Computed values

Q: What does rev-vdW-DF2//r2SCAN+rVV10 give for the etch step (*Si)(*SiH)2SiBr + HF(g) → (*Si)(*SiH)SiBrF + *SiH2 (HF breaking the Si-Si chain bond) on Si(110):H (1 H per top Si) (in-plane cell area of 1.25 nm²) (remark: r2SCAN+rVV10 missed its lab check on barriers)?
A: The Ea (from the adsorbed state) is 2.12 eV, the energy of the transition state with respect to the infinitely separated reactants is 1.90 eV and the Ea,rev is 1.51 eV.